According to r²SCAN+rVV10, the reaction O-H* + Mo(NtBu)2(NMe2)2 → O-Mo(NtBu)2(NMe2)* + HNMe2 (Mo(NtBu)2(NMe2)2 = bis(tert-butylimido)bis(dimethylamido)molybdenum) at a full inhibitor layer of bis(dimethylamino)dimethylsilane (bound by SiMe2(NMe2)2 + H* → SiC4H12N* + C2H7N; 2.1 per nm²) on a-SiO₂ (4.1 OH/nm²) (1.45 nm² of surface per supercell) (remark: not checked against measurements; one patch of a glass that a learned potential made; the slab has a lower form) has an E(adsorbed products) − E(separated reactants) of -0.40 eV and a ΔEr for non-interacting reactants going to non-interacting products of 0.19 eV.
At the r²SCAN+rVV10 level, the reaction Hf(NMe2)4 → C8H23HfN4* + H* (by C-H scission; Hf(NMe2)4 = tetrakis(dimethylamido)hafnium) at a full inhibitor layer of HCOOH (bound by HCOOH → CHO2* + ½ H2; 7.4 per nm²) on W(110) (clean surface) (1.48 nm² of surface per supercell) (remark: the inhibitors move aside, over an unknown barrier) shows a transition-state C–H distance (reacting atoms) of 1.42 Å, a transition-state H–W distance (reacting atoms) of 2.00 Å and a transition-state C–W distance (reacting atoms) of 3.34 Å.
According to r²SCAN + Boltzmann transport with electron-phonon scattering, tetragonal Ni₂ZrSi₂ in I4/mmm (remark: this method missed its lab check) has an electrical resistivity due to phonon scattering at 295 K, current along a of 15.8 μΩ-cm, an electron-phonon resistivity at 295 K along [001] of 8.57 μΩ-cm, an electron-phonon resistivity ρe-ph at 295 K (inverse of the orientationally averaged conductivity) of 12.3 μΩ-cm and an electron mean free path λ at 295 K, from the ρλ product and the phonon-limited resistivity of 7.73 nm.
According to scalar-relativistic ωB97M-V, the isolated neutral N–Sc diatomic system (lowest-lying state found, measured from the free-atom dissociation limit) (remark: not checked against measurements) has an interaction energy ΔE_int at 0.1 Å of 10775.9 eV, an interaction energy ΔE_int at 0.125 Å of 7561.4 eV, an interaction energy ΔE_int at 0.15 Å of 5571.3 eV, an interaction energy ΔE_int at 0.2 Å of 3275.6 eV, an interaction energy ΔE_int at 0.25 Å of 2053.3 eV and an interaction energy ΔE_int at 0.3 Å of 1357.8 eV.
According to r2SCAN, the Bᵢ defect in zinc-blende SiGe (ordered-alloy cell, spin magnetization 0 μB with defect charge +1 and 1 μB with defect charge 0, defect charge 0 taken in a metastable atomic arrangement) (remark: one charge is never the lowest (negative U); such values missed their lab check) has a relaxation energy in charge state +1, from the equilibrium geometry of charge state 0 of 0.18 eV, a Huang–Rhys factor S for relaxation in charge state +1 from the geometry of charge state 0 of 8.5, an effective phonon frequency ħΩ for charge state +1 in the +1/0 configuration coordinate diagram of 21 meV, a relaxation energy in charge state 0, from the equilibrium geometry of charge state +1 of 0.06 eV, a Huang–Rhys factor S for relaxation in charge state 0 from the geometry of charge state +1 of 3.7 and an effective phonon frequency ħΩ for charge state 0 in the +1/0 configuration coordinate diagram of 16 meV.
According to CCSD(T)//ωB97X-D3(BJ), gas-phase SiCl⁺ production via e⁻ + Si(CF₃)Cl → SiCl⁺ + CF₃ + 2e⁻ (remark: not checked against measurements) has a 0 K thermochemical limit for the reaction of 10.24 eV.
At the rev-vdW-DF2 level, a (2 1 1) slab of tetragonal copper dialuminide in I4/mcm (outer planes as cut: Al/Al/Al/Cu at depths of 0.0/0.1/0.4/0.7 Å, axes: 6.0 × 6.0 × 4.9 Å) (remark: not checked against measurements) shows a specific surface energy (at mid-range chemical potentials) of 1.36 J/m^2, a specific surface energy (Al-poor limit) of 1.37 J/m^2 and a specific surface energy (Al-rich limit) of 1.35 J/m^2.
At the ωB97X-D3(BJ) level, gaseous Hf(NEt2) (name: (diethylamido)hafnium) shows a zero-point vibrational energy (ZPVE) of 3.779 eV.
According to a mean-field microkinetic model on r²SCAN+rVV10//rev-vdW-DF2 (worse than guessing on published processes), the thermal AB cycle for Ir ALD on Ir(111) (A: (MeCp)Ir(chd), B: HCHO) (doses: 10 Pa for 2 s then 100 Pa for 10 s, with 5 s purges, chd: 1,3-cyclohexadiene) (remark: this model missed its lab check; the model has no sink for the precursor's carbon, so any that stays limits growth; no growth of Ir, with solid C favoured; that may be false, as this functional puts deposition too far uphill) has a net per-cycle Ir growth at 100 °C of 0.00 atoms/nm², a net per-cycle Ir growth at 300 °C of 0.00 atoms/nm² and a net per-cycle Ir growth at 400 °C of 0.00 atoms/nm².
According to HSE06, the self-trapped-hole peroxide state (q = +2) in low-density amorphous InGaZnO₄ (ρ = 5.53 g/cm³) (on atoms at most a few Å from an O site at the VB maximum, starting bond distances to Zn/Zn/In = 1.89/1.91/2.13 Å) (remark: a learned potential made the glass; not checked against measurements, and a related check on crystals missed; one site in one model) has a (+2/0) transition level below the conduction band of 1.79 eV and a (+2/0) transition level above the valence band of 0.58 eV.
At the rev-vdW-DF2 level, the band of the C-H stretch of CH bonded to two C and Ru (5 modes per cell) at the reacting site after the step Si-H* + RuCp2 → Si-Ru(C5H5)* + CpH on H-saturated Si(100)-2×1 (two H per dimer, one on each Si) (computational cell 1.2 nm² in area) (remark: the product may have lower forms) shows an avg. bond length (stretching bonds) of 1.089 Å.
According to HSE06, the Ruᵢ defect in 4H-silicon carbide (remark: a lower state may be missing; this method missed its lab check on levels) has an emission FWHM at 300 K for hole capture in charge state +1 of 0.45 eV.
According to LDA, a bilayer of α-In2Se3 (fourfold side up) on α-In2Se3 (fourfold side down) midway between AbBcA BaCcB and AbBcA CbAaC stacking (stacking written from the bottom layer up, anion sites capitalized, field D/ε0 applied normal to the layers, positive toward the top, no relaxation in the field) (remark: not checked against measurements) has an energy relative to AbBcA BaCcB stacking at -2 V/nm of 24.32 meV per unit cell, an energy relative to AbBcA BaCcB stacking at -1 V/nm of 24.73 meV per unit cell, an energy relative to AbBcA BaCcB stacking at -0.4 V/nm of 24.94 meV per unit cell, an energy relative to AbBcA BaCcB stacking at 0 V/nm of 25.07 meV per unit cell, an energy relative to AbBcA BaCcB stacking at 0.4 V/nm of 25.19 meV per unit cell and an energy relative to AbBcA BaCcB stacking at 1 V/nm of 25.35 meV per unit cell.
According to harmonic transition-state theory on rev-vdW-DF2, the reaction Co(acac)2* → Co(CH3C(O)CHC(CH2)O)(acac)* + H* on Al/Co-terminated CoAl(110) (acac: acetylacetonate) (remark: this method missed its lab check on barriers) has a reactive sticking coefficient at 300 °C (log10) of 0.0.
At the r2SCAN level, the Ag_Ru defect in hexagonal ruthenium metal in P6₃/mmc shows an Ag Bader charge of -0.11 e, a local magnetic moment on Ag of 0.0 Bohr magnetons, a trace of the relaxation volume tensor of 3.0 Å³ and a nearest Ag–Ru separation of 2.69 Å.
According to LDA on r²SCAN+rVV10 geometries, B in place of Al at the 180° domain wall on (21-30) in wurtzite AlN (an IDB* with a kink every 2½ cells, whose step moves those kinks, at +2% biaxial strain across the polar axis, charge 0, one defect per 82 Å² of wall) (remark: not checked against measurements) has an Ea for the wall step through the defect, easier direction of 0.656 eV, an energy barrier for the DW to step through the point defect, hard direction of motion of 0.661 eV, an overall activation energy for the domain wall to cross the defect, easier direction of 0.899 eV, a largest overall uphill energy for the domain wall to get past the defect, harder of the two directions of 0.900 eV and a domain-wall motion barrier without the defect, for the same wall area of 0.779 eV.
At the HSE06 level, the Gaᵢ defect in wurtzite gallium(III) nitride (charge +2, spin 1/2, about C3v symmetry, nucleus: Ga with 3 N at 1.94 to 1.95 Å and 6 Ga at 2.43 to 2.51 Å, part of the defect and with the most spin) shows an e²qQ/h for ⁶⁹Ga of -4.94 MHz, an asymmetry of the EFG tensor of 0.00, a spin-up minus spin-down electron count in the atom's Voronoi cell of 0.342 electrons, a s contribution to the site's PAW-sphere spin magnetisation of 0.192 electrons, a site-projected net spin of p character (PAW sphere) of 0.124 electrons and a Nd↑ − Nd↓ in the atom's PAW sphere of 0.004 electrons.
According to CCSD(T)//ωB97X-D3(BJ), the gas-phase dissociative ionization e⁻ + BCl(NMe2) → BCl + NMe2⁺ + 2 e⁻ (remark: not checked against measurements; a ground state's spin is unsure; the ion is taken intact, though it has a lower isomer) has a 0 K thermochemical limit for the reaction of 12.51 eV.
At the rev-vdW-DF2 level, atomic nitrogen occupying a subsurface interstice of nickel/silicon-terminated NiSi(111) (axes b < a < c, the most weakly bound atom of an adsorbed layer of 5.2 N atoms/nm² (4 per cell), with the others left on the surface, most stable site up to 2.15 Å deep) (remark: this method missed its lab check on pure metals; the layer reconstructs the surface, and other reconstructions may be lower) shows an energy relative to adsorbed N of 1.69 eV.
At the r²SCAN+rVV10 level, the reaction C6H6N* + H2 → aniline + H* at a full inhibitor layer of aniline (bound by aniline + OH* → C6H6N* + H2O; 4.2 per nm²) on amorphous HfO2 with 6.7 OH per nm² (1.19 nm² cell) (remark: one patch of a glass that a learned potential made) shows a dTS(H–N) of the bond formed in the reaction of 1.20 Å, a dTS(H–Hf) of the bond formed in the reaction of 2.06 Å, an interatomic H–H distance at the TS for a bond that breaks of 1.17 Å, a dTS(N–Hf) of the bond cleaved in the reaction of 2.29 Å, a lower bound on the imaginary frequency of the transition state of 721 cm-1 and a ΔZPE‡ relative to the separated reactants of 0.12 eV.
According to r²SCAN+rVV10, wurtzite AlN with 8.33% Zn on the cation sublattice and 8.33% O on the anion sublattice (zero stress, one Al₄₄Zn₄N₄₄O₄ special quasirandom structure (SQS)) has a piezoelectrically stiffened longitudinal sound velocity along the c axis of 10.62 km/s.
At the ωB97M-V//ωB97X-D3(BJ) level, gas-phase Ir(CO)⁺ production via e⁻ + Ir(CO)₂ → Ir(CO)⁺ + CO + 2e⁻ (remark: not checked against measurements) shows a 0 K thermochemical limit for the reaction of 10.38 eV.
At the r2SCAN level, Mn substituting for Al at the Σ5 (210)[001] symmetric tilt grain boundary in L12 Al3Sc (substituting for Al 1.3 Å from the boundary plane, one solute atom per 1.12 nm²) (remark: not checked against measurements) shows a segregation energy E_seg (zero: solute substituting in bulk Al₃Sc, negative: bound) of -0.04 eV.
According to PBE0-D3(BJ)//ωB97X-D3(BJ), gaseous Ni(MeCp)⁺ (triplet, cation of: (methylcyclopentadienyl)nickel) (remark: the singlet is spin-contaminated, so the true gap is probably about twice this; a ground state's spin is unsure) has an Eel(S = 0) − Eel(S = 1) of 0.34 eV.